Computed values

- AlRhSc (space group Imma): r2SCAN n(Sc 3d) per atom summed over filled states 1.7, centre of gravity of the occupied Sc 3d states with respect to the Fermi energy -2.04 eV, n(Rh 4d) per atom summed over filled states 8.4, centre of gravity of the occupied Rh 4d states with respect to the Fermi energy -2.78 eV, n(Al 3p) per atom summed over filled states 2.4, centre of gravity of the occupied Al 3p states with respect to the Fermi energy -3.15 eV
- BeHgO2 (space group I-42d): r2SCAN + spin-orbit coupling valence-band spin-splitting energy 15 meV, energy separation of the spin-split conduction bands 0.00 meV, conduction-band spin-splitting coefficient α 0.06 eV Å
- NiPt3Cu2 (space group P4/mmm): r2SCAN average net Bader charge per Ni atom 0.49 e, average net Bader charge per Pt atom -0.42 e, average net Bader charge per Cu atom 0.39 e
- La4MgPd15 (space group P4/mmm): r2SCAN density of electronic states at εF 0.45 per eV per atom
- Al2Pt2CoFeTi2 (space group P-4m2): r2SCAN Al NQCC (absolute value) 0.980 MHz, position of the highest-frequency peak in the aluminum NQR spectrum 0.271 MHz
- Ba2MgMo4P8O28 (space group P1): r2SCAN+U Bader volume averaged over Ba sites 25.3 Å^3, Bader volume averaged over Mg sites 5.2 Å^3, Bader volume averaged over Mo sites 16.4 Å^3, Bader volume averaged over P sites 2.9 Å^3, Bader volume averaged over O sites 16.1 Å^3
- CuAgAuZn3 (space group P21/m): r2SCAN density of states at the Fermi energy including spin-orbit interaction 0.27 per eV per atom
- GdB2 (space group P6/mmm): r2SCAN real permittivity ε′ at 633 nm 6.6, imaginary part of the dielectric constant at a wavelength of 633 nm 11
- AlBa4Sb4 (space group P42/nmc): r2SCAN+rVV10 average interband ε₂ between 800 and 2500 nm 4.2
- NpHI6 (space group C2/m): r2SCAN+rVV10 conduction-band effective mass along the [101] axis 1.8 m0, me* along b 6.0 m0, conduction-band effective mass along the [10−1] axis 19 m0
- ThK2Br4Cl2 (space group C2/m): r2SCAN+rVV10 VBM-referenced center of mass of the occupied Br 4p partial DOS -1.01 eV, n(Cl 3p) per atom summed over filled states 5.5, VBM-referenced center of mass of the occupied Cl 3p partial DOS -1.57 eV
- Ga3RhSr2 (space group P63/mmc): r2SCAN shortest Ga–Ga distance 2.66 angstrom, minimum rhodium–gallium bond distance d_min 2.69 angstrom, minimum strontium–gallium bond distance d_min 3.21 angstrom
- NiCr3S6O24 (space group R3): r2SCAN+U cell volume per atom 12.4 Å^3/atom
- ordered In0.8Ga0.2I (space group I4/m): r2SCAN+rVV10 Ga NQCC (absolute value) 7.25 MHz, position of the highest-frequency peak in the gallium NQR spectrum 3.62 MHz
- Al3Ti4Hf2C3 (space group C2/c): r2SCAN electric field gradient Vzz at Hf 16.3 ×10²¹ V/m², quadrupole asymmetry parameter for hafnium 0.01, Hf NQCC (absolute value) 1326 MHz, position of the highest-frequency peak in the hafnium NQR spectrum 284 MHz
- CuGaZrTe3 (space group P21/m): r2SCAN+rVV10 shear elastic modulus 19.8 GPa, Young's modulus E 50.2 GPa, Poisson ratio (ν) 0.27, calculated density 6.34 g/cm³, B 35.6 GPa, elastic anisotropy index Aᵁ 1.4